Simulation summary

Formula  Symmetry  Case  Functional  Remark  Result  observed
CaLi2  Fd-3m, No. 227  -  HSE12s  -  density of states N(E) averaged over approximately E_F ± 0.2 eV 0.675 states/eV per atom  -
Rb4RuO4  C2/m, No. 12  +2.25% shear strain between [100] and [010]  DFT-PBEsol  -  net magnetic moment μ 0.2 μ_B/atom  -
Ba6SnGeO2  Fm-3m, No. 225  -  DFT-PBEsol  doubtful: the cell and its end members may not have kept one structure  formation energy referenced to the Pm-3m phases of Ba3SnO and Ba3GeO 2.391 meV per atom  -
W2MoB2  P4/mbm, No. 127  -  DFT (LDA)  -  density of states N(E) averaged over approximately E_F ± 0.2 eV 0.429 states/eV per atom  -
BaZn4La  F-43m, No. 216  -  AM05  -  calculated band gap 0.0 eV  -
Sr2CaO3  P-3m1  -0.5% biaxial strain in the (0001) plane  M06  -  calculated band gap 5.6 eV  -
tetragonal YNbO4  I41/a  +1.6% biaxial strain in the (001) plane  DFT-r2SCAN  -  lowest optical phonon frequency at Γ (imaginary shown as negative) 117.8 1/cm; ε_∞ (isotropic average) 4.391; static refractive index n(0) averaged over directions 2.096; optical birefringence (extraordinary minus ordinary) -0.077  -
Ge2N2O  Cmc21  -  HISS  -  calculated band gap 5.4 eV  -
LaRhH6  R-3m  -  rSCAN  -  calculated band gap 2.2 eV  -
Ca2Al4Se3S5  P1, No. 1  -  DFT-r2SCAN  -  maximum phonon frequency at Γ (simulation cell) 503.4 1/cm; formation energy referenced to the Cccm phases of CaAl2Se4 and CaAl2S4 8.825 meV per atom  -
InGa3Te3S  P3m1  -  HSE06+D3  -  calculated direct band gap 1.308 eV  -
InGa4Al3Sb8  R3m, No. 160  -  DFT-HSE06  -  volume 30 Å3/atom  -
CuNiGe3O8  Cm, No. 8  -2.25% biaxial strain in the (100) plane  DFT-HSE06  doubtful: two programs disagree under PBEsol  elastic strain energy 15.26 meV per atom  -
SrCuO2  Cmcm, No. 63  -  WC  -  volume 14 Å3/atom  -
HfVInC  P-3m1, No. 164  -  DFT-PBEsol  -  room-temperature resistivity 43 μΩ-cm  -
Hf3Se4Te2  C2/m, No. 12  -3% biaxial strain in the (100) plane  r2SCAN+D3(BJ)  -  maximum first-shell Se–neighbour separation r_max 2.675 Å; strain perpendicular to the (100) plane 3.319 %  -
Ra2LaMoO6  Fm-3m  -1% biaxial strain in the (001) plane  PET-MAD-S 1.6 (machine-learned potential)  -  lowest optical phonon frequency at Γ (imaginary shown as negative) -40.21 1/cm  -
Al5P3NSb  R3m, No. 160  -  DFT-HSE06  doubtful: it includes the strain energy of another functional's geometry  heat of formation -0.5 eV atom⁻¹  -
Ag2CdZrO4  I-4  -  AK13  -  calculated band gap 1.7 eV  -
CuTlTe2  I-42d  -  SOGGA  -  heat of formation 0.0 eV atom⁻¹  CuTlTe2 (phase not stated): formation enthalpy -72.6 kJ/mol, or -0.188 eV/atom (298 K, EMF)
TaV3Mo4  Pmmm, No. 47  -  DFT-r2SCAN  -  density of states N(E) averaged over approximately E_F ± 0.2 eV 0.729 states/eV per atom  -
Co2CuAl  Fm-3m  -  DFT-r2SCAN  -  heat of formation -0.1 eV atom⁻¹  -
ScAlGa  Cmcm  on the lattice of ScAlSi  WC  -  density of states N(E) averaged over approximately E_F ± 0.2 eV 0.494 states/eV per atom  -
Ta3NbAs4Se4  Pm, No. 6  -  HSE03  -  volume 19 Å3/atom  -